Mg2CrTaO6 in P21/m by r²SCAN+U → electron DOS mass mde 1.2 m_e, conduction-band effective DOS at 300 K 3.3e+19 cm^-3, separation between the lowest conduction band and the next one of the same spin 0.15 eV, hole effective mass mh* 3.9 m_e, hole density-of-states effective mass 6.0 m_e, effective density of states in the valence band at 300 K 3.7e+20 cm^-3
C7H6N2S2 in P2_1/c by r²SCAN+rVV10 → electron DOS mass mde 2.6 m_e, conduction-band effective DOS at 300 K 1.1e+20 cm^-3, gap to the next-higher conduction band 0.00 eV, hole effective mass mh* 2.3 m_e, hole density-of-states effective mass 3.2 m_e, effective density of states in the valence band at 300 K 1.4e+20 cm^-3
TiAt2Br in Amm2 by r²SCAN+rVV10 → electron DOS mass mde 8.6 m_e, conduction-band effective DOS at 300 K 6.4e+20 cm^-3, gap to the next-higher conduction band 0.00 eV, hole effective mass mh* 1.9 m_e, hole density-of-states effective mass 4.8 m_e, effective density of states in the valence band at 300 K 2.7e+20 cm^-3
NiNa2H6 in Fm-3m by r2SCAN → electron DOS mass mde 1.1 m_e, conduction-band effective DOS at 300 K 3e+19 cm^-3, gap to the next-higher conduction band 3.15 eV, hole effective mass mh* 1.7 m_e, hole density-of-states effective mass 11 m_e, effective density of states in the valence band at 300 K 9.3e+20 cm^-3
Sr6CrN5 in P63/mcm by r2SCAN → electron DOS mass mde 1.5 m_e, conduction-band effective DOS at 300 K 4.6e+19 cm^-3, separation between the lowest conduction band and the next one of the same spin 0.19 eV, hole effective mass mh* 37 m_e, hole density-of-states effective mass 14 m_e, effective density of states in the valence band at 300 K 1.4e+21 cm^-3
ZnBaOTe in P6_3mc by r²SCAN+rVV10 → electron DOS mass mde 0.26 m_e, conduction-band effective DOS at 300 K 3.3e+18 cm^-3, gap to the next-higher conduction band 0.14 eV, hole effective mass mh* 0.66 m_e, hole density-of-states effective mass 1.2 m_e, effective density of states in the valence band at 300 K 3.4e+19 cm^-3
ScOF in Fddd by r2SCAN → electron DOS mass mde 3.2 m_e, conduction-band effective DOS at 300 K 1.5e+20 cm^-3, gap to the next-higher conduction band 0.00 eV, hole effective mass mh* 2.2 m_e, hole density-of-states effective mass 8.6 m_e, effective density of states in the valence band at 300 K 6.3e+20 cm^-3
YbMnP2O8 in P-1 by r²SCAN+U → electron DOS mass mde 25 m_e, conduction-band effective DOS at 300 K 3.2e+21 cm^-3, separation between the lowest conduction band and the next one of the same spin 1.33 eV, hole effective mass mh* 5.2 m_e, hole density-of-states effective mass 5.4 m_e, effective density of states in the valence band at 300 K 3.1e+20 cm^-3
PdAcKO3 in C2/m by r2SCAN → electron DOS mass mde 1.7 m_e, conduction-band effective DOS at 300 K 5.8e+19 cm^-3, gap to the next-higher conduction band 0.10 eV, hole effective mass mh* 3.4 m_e, hole density-of-states effective mass 6.6 m_e, effective density of states in the valence band at 300 K 4.2e+20 cm^-3
GdLaO2Cl2 in P4mm by r2SCAN → electron DOS mass mde 15 m_e, conduction-band effective DOS at 300 K 1.5e+21 cm^-3, separation between the lowest conduction band and the next one of the same spin 0.00 eV, hole effective mass mh* 2.3 m_e, hole density-of-states effective mass 8.3 m_e, effective density of states in the valence band at 300 K 6e+20 cm^-3
Li2CsSbI6 in R-3 by r²SCAN+rVV10 → electron DOS mass mde 6.9 m_e, conduction-band effective DOS at 300 K 4.5e+20 cm^-3, gap to the next-higher conduction band 0.00 eV, hole effective mass mh* 2.2 m_e, hole density-of-states effective mass 8.5 m_e, effective density of states in the valence band at 300 K 6.2e+20 cm^-3
InLi2IO6 in R3 by r2SCAN → electron DOS mass mde 0.50 m_e, conduction-band effective DOS at 300 K 8.8e+18 cm^-3, gap to the next-higher conduction band 4.57 eV, hole effective mass mh* 4.8 m_e, hole density-of-states effective mass 9.9 m_e, effective density of states in the valence band at 300 K 7.8e+20 cm^-3
MoScBa2O6 in P4_2/mnm by r²SCAN+U → electron DOS mass mde 0.93 m_e, conduction-band effective DOS at 300 K 2.2e+19 cm^-3, separation between the lowest conduction band and the next one of the same spin 0.00 eV, energy of the opposite-spin conduction band minimum above the CBM 0.53 eV, hole effective mass mh* 2.9 m_e, hole density-of-states effective mass 3.7 m_e
Cd2Rb2PoO6 in C2/m by r2SCAN → electron DOS mass mde 0.49 m_e, conduction-band effective DOS at 300 K 8.7e+18 cm^-3, gap to the next-higher conduction band 3.04 eV, hole effective mass mh* 5.6 m_e, hole density-of-states effective mass 11 m_e, effective density of states in the valence band at 300 K 9.7e+20 cm^-3
AgBF4 in Cmcm by r2SCAN → electron DOS mass mde 0.64 m_e, conduction-band effective DOS at 300 K 1.3e+19 cm^-3, gap to the next-higher conduction band 1.68 eV, hole effective mass mh* 8.9 m_e, hole density-of-states effective mass 22 m_e, effective density of states in the valence band at 300 K 2.6e+21 cm^-3
EuCsI3 in P4/mbm by r²SCAN+rVV10 → electron DOS mass mde 1.2 m_e, conduction-band effective DOS at 300 K 3.2e+19 cm^-3, separation between the lowest conduction band and the next one of the same spin 0.00 eV, hole effective mass mh* 25 m_e, hole density-of-states effective mass 17 m_e, effective density of states in the valence band at 300 K 1.7e+21 cm^-3
ErPbNaCl6 in P-31c by r²SCAN+rVV10 → electron DOS mass mde 2.5 m_e, conduction-band effective DOS at 300 K 1e+20 cm^-3, gap to the next-higher conduction band 0.12 eV, hole effective mass mh* 0.82 m_e, hole density-of-states effective mass 0.77 m_e, effective density of states in the valence band at 300 K 1.7e+19 cm^-3
ReBr3 in R-3m by r²SCAN+rVV10 → electron DOS mass mde 14 m_e, conduction-band effective DOS at 300 K 1.3e+21 cm^-3, gap to the next-higher conduction band 0.00 eV, hole effective mass mh* 13 m_e, hole density-of-states effective mass 12 m_e, effective density of states in the valence band at 300 K 1.1e+21 cm^-3
Tb2Li3SbS6 in C2/m by r2SCAN → electron DOS mass mde 1.5 m_e, conduction-band effective DOS at 300 K 4.6e+19 cm^-3, gap to the next-higher conduction band 0.29 eV, hole effective mass mh* 0.90 m_e, hole density-of-states effective mass 1.9 m_e, effective density of states in the valence band at 300 K 6.4e+19 cm^-3
ZrSrO3 in Imma by r2SCAN → electron DOS mass mde 0.86 m_e, conduction-band effective DOS at 300 K 2e+19 cm^-3, gap to the next-higher conduction band 0.16 eV, hole effective mass mh* 2.5 m_e, hole density-of-states effective mass 5.0 m_e, effective density of states in the valence band at 300 K 2.8e+20 cm^-3
C10H10Cl6OZr in P-1 by r²SCAN+rVV10 → electron DOS mass mde 9.5 m_e, conduction-band effective DOS at 300 K 7.3e+20 cm^-3, gap to the next-higher conduction band 0.00 eV, hole density-of-states effective mass 15 m_e, effective density of states in the valence band at 300 K 1.5e+21 cm^-3, splitting of the top two valence bands 0.06 eV
SnPuRa2O6 in Fm-3m by r2SCAN → electron DOS mass mde 6.9 m_e, conduction-band effective DOS at 300 K 4.6e+20 cm^-3, separation between the lowest conduction band and the next one of the same spin 0.15 eV, hole density-of-states effective mass 29 m_e, effective density of states in the valence band at 300 K 3.9e+21 cm^-3, energy separation to the next valence band of the same spin 0.02 eV
Cr2MgGe4O12 in C2 by r²SCAN+U → electron DOS mass mde 1.4 m_e, conduction-band effective DOS at 300 K 4e+19 cm^-3, separation between the lowest conduction band and the next one of the same spin 0.18 eV, energy of the opposite-spin conduction band minimum above the CBM 0.42 eV, hole effective mass mh* 9.2 m_e, hole density-of-states effective mass 8.1 m_e
PuLi4O5 in I4/m by r2SCAN → electron DOS mass mde 9.9 m_e, conduction-band effective DOS at 300 K 7.8e+20 cm^-3, separation between the lowest conduction band and the next one of the same spin 0.13 eV, hole effective mass mh* 29 m_e, hole density-of-states effective mass 18 m_e, effective density of states in the valence band at 300 K 1.9e+21 cm^-3